First-principles data

Ag2 Fe3 Ge1 in R-3m, rhombohedral by PBEsol (remark: not the ground state) → electronic density of states near the Fermi level (within about 0.2 eV) 0.962 states/eV per atom, spin polarization near E_F -50.80 %, largest atomic spin magnetic moment 2.304 μ_B, magneto-crystalline anisotropy energy per atom (positive values indicate an easy axis) -0.175 meV/atom, MAE density (easy axis if positive) -2.056 MJ/m³, orbital part of the moment on the most strongly magnetic element 0.044 μ_B
Cr2B3 in Cmcm, +0.5% uniaxial strain along [010] by PBEsol → electronic density of states near the Fermi level (within about 0.2 eV) 0.626 states/eV per atom, strain energy 0.271 meV/atom, uniaxial stress (tension positive) 2.738 GPa